First-principles data

Within r2SCAN, with independent particles, Nd₂Rh₃Pb₅ (space group Cmc2₁) (gap: HSE06) is found to have a film thickness required to reach an optical density of 3 at 193 nm of 50 nm, an index of refraction of the film at 193 nm of 1.12 and an imaginary part of the film's refractive index at 193 nm of 2.22. Within r2SCAN, with independent particles, Hf2ZrO (space group Cc) (gap: HSE06) is found to have a film thickness required to reach an optical density of 3 at 193 nm of 59 nm, an index of refraction of the film at 193 nm of 1.68 and an imaginary part of the film's refractive index at 193 nm of 1.83. Within r2SCAN+U with the gap of HSE06, with independent particles, GdVO₄ (space group I4₁/amd) (gap: HSE06) is found to have a film thickness required to reach an optical density of 3 at 193 nm of 120 nm, an index of refraction of the film at 193 nm of 2.35 and an imaginary part of the film's refractive index at 193 nm of 0.86. monoclinic NbTe2 (space group C2/m) (gap: HSE06) was studied in r2SCAN, with independent particles, where its film thickness required to reach an optical density of 3 at 193 nm equals 59 nm, its index of refraction of the film at 193 nm equals 1.52 and its imaginary part of the film's refractive index at 193 nm equals 1.83. Within PBEsol, with independent particles, Er₂Rh₃Si (space group R-3m) (gap: HSE06) is found to have a film thickness required to reach an optical density of 3 at 193 nm of 53 nm, an index of refraction of the film at 193 nm of 1.56 and an imaginary part of the film's refractive index at 193 nm of 2.06. LuPtAu₂ (space group Pmmn) (gap: HSE06) was studied in r2SCAN, with independent particles, where its film thickness required to reach an optical density of 3 at 193 nm equals 55 nm, its index of refraction of the film at 193 nm equals 1.59 and its imaginary part of the film's refractive index at 193 nm equals 1.95. AlGeSe (space group R-3m) (gap: HSE06) was studied in r2SCAN with the gap of HSE06, with independent particles, where its film thickness required to reach an optical density of 3 at 193 nm equals 41 nm, its index of refraction of the film at 193 nm equals 1.77 and its imaginary part of the film's refractive index at 193 nm equals 2.61. PtSbS (space group P2₁3) (gap: HSE06) was studied in r2SCAN, with independent particles, where its film thickness required to reach an optical density of 3 at 193 nm equals 52 nm, its index of refraction of the film at 193 nm equals 1.93 and its imaginary part of the film's refractive index at 193 nm equals 2.04. Within r2SCAN+rVV10, with independent particles, Ga₂BiAs (space group I-42d) (gap: HSE06) is found to have a film thickness required to reach an optical density of 3 at 193 nm of 47 nm, an index of refraction of the film at 193 nm of 0.99 and an imaginary part of the film's refractive index at 193 nm of 2.38. Within r2SCAN, with independent particles, In₇Pb₂ (space group P-31m) (gap: HSE06) is found to have a film thickness required to reach an optical density of 3 at 193 nm of 69 nm, an index of refraction of the film at 193 nm of 0.16 and an imaginary part of the film's refractive index at 193 nm of 1.78. TiCrIr₂B₂ (space group P-62m) (gap: HSE06) was studied in r2SCAN, with independent particles, where its film thickness required to reach an optical density of 3 at 193 nm equals 48 nm, its index of refraction of the film at 193 nm equals 1.55 and its imaginary part of the film's refractive index at 193 nm equals 2.25. stannite Cu2CdGeSe4 (space group I-42m) (gap: HSE06) was studied in r2SCAN+rVV10 with the gap of HSE06, with independent particles, where its film thickness required to reach an optical density of 3 at 193 nm equals 59 nm, its index of refraction of the film at 193 nm equals 2.24 and its imaginary part of the film's refractive index at 193 nm equals 1.76.